According to r2SCAN-L, CaZnAg4 in F-43m has a density of states within about 0.2 eV of the Fermi energy of 0.485 states/eV per atom. According to rMS-RPBEl, tetragonal YCuNiP2 in I-4m2, no. 119 (lattice parameters set to CaCuNiP2 values) has a density of states within about 0.2 eV of the Fermi energy of 0.434 states/eV per atom. At the mBEEF level, α-Sn in Fd-3m (-0.5% biaxial strain in the (110) plane) shows a density of states within about 0.2 eV of the Fermi energy of 0.043 states/eV per atom, a strain energy of 0.775 meV/atom and a ⟨σ∥⟩ (tension positive) of -0.485 GPa. According to r2SCAN+rVV10, trigonal Nb2SnS6 in P-3m1, no. 164 has a density of states within about 0.2 eV of the Fermi energy of 0.474 states/eV per atom. According to SOGGA11, tetragonal Ba2Y2LiAg3 in I4mm, no. 107 (uniaxially strained by -0.5% along [001]) has a density of states within about 0.2 eV of the Fermi energy of 0.994 states/eV per atom, a strain energy of 0.185 meV/atom and a uniaxial stress σ (positive in tension) of -0.207 GPa. According to HISS, orthorhombic BiCuO4 in Cmmm, no. 65 (biaxial ε∥ = +1%, (001) plane) (remark: doubtful: it relaxed to a cell whose proportions differ from the given one's by over 8%) has a density of states within about 0.2 eV of the Fermi energy of 0.153 states/eV per atom, a strain energy of 2.231 meV/atom and a ⟨σ∥⟩ (tension positive) of 3.149 GPa. According to TM, TiAgCu4 in F-43m (+3% shear strain between [001] and [110]) has a density of states within about 0.2 eV of the Fermi energy of 0.679 states/eV per atom. According to optB88-vdW, tetragonal CdZnPb2Sb4 in I-4, no. 82 has a density of states within about 0.2 eV of the Fermi energy of 0.144 states/eV per atom. At the HSE06 level, hexagonal LaC8 in P6/mmm, no. 191 shows a density of states within about 0.2 eV of the Fermi energy of 0.146 states/eV per atom. At the MS-PBEl level, tetragonal TaNbCu3In3 in P4mm, no. 99 shows a density of states within about 0.2 eV of the Fermi energy of 0.491 states/eV per atom. According to r²SCAN, orthorhombic Mg2PdGa3 in Pmm2, no. 25 (remark: doubtful) has a density of states within about 0.2 eV of the Fermi energy of 0.256 states/eV per atom. According to WC, rhombohedral SrMg2Pd in R3m, no. 160 has a density of states within about 0.2 eV of the Fermi energy of 0.574 states/eV per atom and a mean Fermi velocity ⟨vF⟩ of 6.080 10⁵ m/s. At the r²SCAN level, tetragonal ScZr2MgN in P4/mmm, no. 123 (biaxial ε∥ = +0.8%, (001) plane) shows a density of states within about 0.2 eV of the Fermi energy of 0.452 states/eV per atom, a strain energy of 2.071 meV/atom and a ⟨σ∥⟩ (tension positive) of 2.175 GPa. According to r2SCAN+rVV10, cubic BaSrNb2O6 in Fm-3m, no. 225 (under 2.5 GPa pressure) has a density of states within about 0.2 eV of the Fermi energy of 0.237 states/eV per atom. According to HSE06, monoclinic Mg2CoZn2Hg in C2/m, no. 12 has a density of states within about 0.2 eV of the Fermi energy of 0.371 states/eV per atom. At the LDA level, tetragonal AgCuNiSnTe4 in I-4, no. 82 shows a density of states within about 0.2 eV of the Fermi energy of 0.667 states/eV per atom.